DFT results

AlFeLa₂O₆ (P4/mmm, #123) by BLYP (remark: doubtful) -> net magnetization 0.24 Bohr magnetons per atom
211 MAX phase AlCTi₂ by r²SCAN -> electronic density of states near the Fermi level (within about 0.2 eV) 0.324 states/eV per atom
ordered Sn₀.₅Ge₀.₅F₄ (C2/m, #12), +1% uniaxial strain along [010] by MACE-MPA-0+D3(BJ) (machine-learned potential) -> E(ε) − E(0) 0.972 meV atom⁻¹, σ_uniaxial (tensile > 0) 2.220 GPa
FeNi₂Pt₃ (Pmmm, #47) by PET-OMat-S (machine-learned potential) -> Hill-averaged shear modulus G_H 83.00 GPa, Young's modulus E in the Hill approximation 215.8 GPa
Ge2BiSbTe5 (Cm) by PBEsol -> formation enthalpy -0.08 eV per atom
SnGeTe4 (P-3m1) by rVV10 -> D_calc 6.233 g/cm³, mean nearest-neighbor separation 3.058 Å, a-axis lattice constant 4.418 Å, lattice constant c 11.06 Å, mean bond length between the Te site and its 3 nearest neighbours 3.058 Å
ordered In₀.₂₅Ga₀.₇₅P₀.₂₅As₀.₇₅ (Pmm2, #25), +3% uniaxial strain along [010] by PBE (remark: doubtful: the gap is so narrow that the bands may be crossed or inverted) -> computed bandgap energy 0.07 eV
Na2TaNbO6 (C2) by PBE -> D_calc 4.937 g/cm³, mean nearest-neighbor separation 2.052 Å, a-axis lattice constant 5.207 Å, b-axis lattice constant 9.726 Å, lattice constant c 5.638 Å, β (conventional cell) 101.6 °
Ge₂LaRh₂ (I4/mmm, #139), at 8 GPa by PET-OMat-S (machine-learned potential) -> atomic volume 17.9 A^3/atom
MgMnO2 (R-3m) by PBE (remark: not the ground state) -> lowest zone-center optical phonon frequency (negative if imaginary) 146.7 1/cm
CHfNW (R3m, #160), at 5 GPa by MACE-MPA-0 (machine-learned potential) -> atomic volume 10.9 A^3/atom
ZrGe3O8 (C222), -2% biaxial strain in the (100) plane by PBE -> atomic volume 11.9 A^3/atom
B₃N₈V₃ (P6̄, #174), -3% uniaxial strain along [1-100] by PET-MAD-S 1.6 (machine-learned potential) -> atomic volume 9.5 A^3/atom
BaO₆PbSn₂ (Amm2, #38), -0.8% biaxial strain in the (001) plane by PW91 -> computed bandgap energy 0.77 eV
AgNiPd₂ (F4̄3m, #216), at 10 GPa by PBE -> a-axis lattice constant 6.095 Å, D_calc 11.13 g/cm³, mean nearest-neighbor separation 2.639 Å, mean bond length between the Pd site and its 8 nearest neighbours 2.639 Å
Cu₃Ni (I4/mmm, #139) by EAM (force field) (remark: without LO-TO splitting) -> maximum zone-center phonon frequency (no LO-TO splitting) 289 1/cm